First-principles data

[DFT-HSE06] HfZr2TiO8 (space group I-4) (remark: doubtful: it includes the strain energy of another functional's geometry): energy of mixing from HfZrO4 and ZrTiO4 in the I41/a structure = 2.578 meV/atom